{"formula": "MgLa2VO6", "sg": "No. 148", "case": "(11-20) slab, 8.3 Å film", "xc": "DFT-PBEsol", "work function φ [eV]": 3.52}
{"formula": "IrSbAs", "sg": "No. 14", "case": "(001) slab, 8.8 Å film", "xc": "DFT-r2SCAN", "work function φ [eV]": 4.78}
{"formula": "KTl", "sg": "P63/mmc", "case": "(11-20) surface, 10.7 Å film", "xc": "DFT-PBEsol", "work function φ [eV]": 2.52}
{"formula": "HfCoGe", "sg": "No. 62", "case": "(001) slab, 7.1 Å film", "xc": "DFT (LDA)", "work function φ [eV]": 4.06}